Computed values

| formula | space group | method | result |
|---|---|---|---|
| BaIr(PO4)2 | C2/m, No. 12 | r2SCAN | energy above the hull (EAH) 32 meV atom⁻¹; cohesive energy per atom 5.48 eV/atom; crystallographic density Dx 5.27 g/cm³; energy of formation including the spin-orbit interaction -2.273 eV/atom |
| Sr2ZnPN | P2_1/m, No. 11 | r2SCAN | rms displacement of Sr along the a axis at 298 K 0.095 Å; r.m.s. amplitude of vibration of strontium parallel to the b axis at 298 K 0.088 Å; root-mean-square displacement of strontium along the c axis at 298 K 0.089 Å; rms displacement of Zn along the a axis at 298 K 0.082 Å; r.m.s. amplitude of vibration of zinc parallel to the b axis at 298 K 0.092 Å; root-mean-square displacement of zinc along the c axis at 298 K 0.098 Å |